crystal; space group; system; theory; remark; result
Zn₃BeS₄; I-42m, No. 121; (102) surface, S-terminated, with Zn₃BeS₂ beneath; r2SCAN; -; surface energy 0.6 J/m²
cubic antiperovskite Sr₃BiN; -; V_N defect, in the growth that favours it most; r2SCAN+rVV10 with HSE06 band edges; further charges may be stable; "formation energy with Fermi level at valence band top (charge +3) -1.50 eV; formation energy with Fermi level at valence band top (charge +2) -1.66 eV"